Sc$_{2}$Rh$_{4}$ZnAgB [I4mm] was studied in r2SCAN, where its volume equals 14.5 Å³/atom.

Within r2SCAN, the LaRuSbO$_{6}$(11$\bar{2}$0) surface [P312] (thickness t = 5.3 Å) is found to have a net magnetic moment of 0.22 μB/atom.

The (11$\bar{2}$0) surface of scandium indium selenide ScInSe$_{2}$ [R$\bar{3}$m] (thickness t = 3.9 Å) was studied in HSE06, where its surface energy equals 0.33 J/m2.

Within r²SCAN+rVV10, substitutional carbon on the nitrogen site (C$_{N}$) (site 5 of 6) in zinc aluminum zirconium nitride Zn$_{3}$Al$_{2}$Zr$_{3}$N$_{8}$ [Cm] (substituted fraction x = 1/16) is found to have a net spin moment of the cell of 1 μB and a largest spin moment on one atom of 0.416 μB.

Measurements on bulk Ga0.5In0.5As (alloy, F-43m) find a band gap of 0.81 eV. Within HISS, the (100) surface of indium gallium arsenide InGaAs$_{2}$ [P$\bar{4}$m2] (thickness t = 10.4 Å) is found to have a calculated band gap of 1.51 eV.

Co2Pd3Ni [P3m1] was studied in EAM (force field), where its lowest optical phonon at the zone centre (negative if imaginary) equals 50.06 cm⁻¹.

ZnGa$_{2}$PoTe$_{3}$ [Cm] was studied in r2SCAN, where its volume equals 31.3 Å³/atom.

Substitutional scandium on the tantalum site (Sc$_{Ta}$) in intermetallic TaVMo$_{6}$ [P4/mmm] (substituted fraction x = 1/4) was studied in HSE06, where its density of states within about 0.4 eV of the Fermi level equals 0.457 states/eV per atom.